Computed values

HSE06 predicts that the Ca₂MnO₆W (001) surface (No. 14) (a half layer of Ca termination above O, O, O, MnW, O, O, O, 2 Ca and O, from the bulk band edges) has an E_vac − E_CBM of 0.76 eV.